Compound & System & Functional & Remark & Substitution energy E_sub [eV] \\
\hline
rhombohedral germanium(II) telluride & sodium incorporated on the germanium sublattice (Na_Ge), 1 in 16 & hybrid DFT (HSE06) & doubtful: it includes the strain energy of another functional's geometry & -1.3 \\